Simulation summary

formula & case & functional & remark & binding energy (positive if bound) relative to interstitial H 5.3 Å into the amorphous In3GaZn2O8 (Fermi level at the VBM of amorphous In3GaZn2O8) [eV] & binding energy (positive if bound) relative to interstitial H 5.3 Å into the amorphous In3GaZn2O8 (Fermi level at mid-gap of amorphous In3GaZn2O8) [eV] & binding energy (positive if bound) relative to interstitial H 5.3 Å into the amorphous In3GaZn2O8 (Fermi level at the CBM of amorphous In3GaZn2O8) [eV] \\
\hline
substitutional Al on an In site with added H near the amorphous Al$_{2}$O$_{3}$/amorphous In$_{3}$GaZn$_{2}$O$_{8}$ interface & distance from interface 1 into the amorphous In$_{3}$GaZn$_{2}$O$_{8}$: 2.3 Å & DFT (r2SCAN) & one site in one model; not checked against measurements & -0.01 & 0.13 & 0.13 \\